DFT results

elementary step CH₂CH* → CH₂* + CH* on Ti₅Si₃(0001) with mixed Si/Ti termination by rev-vdW-DF2 (remark: the program warned about an electronic state) → C-C distance in the transition state (breaking bond) 2.05 Å, magnitude of the transition state's imaginary frequency (rigid slab) 390 cm-1, net Bader charge on the adsorbate in the transition state -1.84 e, zero-point correction to the forward barrier -0.05 eV
C₆H₆* to CHCHCHCHCHCH* step on Ir(100) by rev-vdW-DF2 → C-C distance in the transition state (breaking bond) 2.09 Å, magnitude of the transition state's imaginary frequency (rigid slab) 414 cm-1, net Bader charge on the adsorbate in the transition state -0.30 e, zero-point correction to the forward barrier -0.08 eV